According to r2SCAN meta-GGA, monoclinic V2NaBr8 in C2/m, No. 12 has a mean V spin moment together with the spin it induces in its surroundings of 1.5 Bohr magnetons.

At the r2SCAN+rVV10 level, monoclinic MnN2Cl2 in C2/m, No. 12 shows a mean Mn spin moment together with the spin it induces in its surroundings of 5 Bohr magnetons.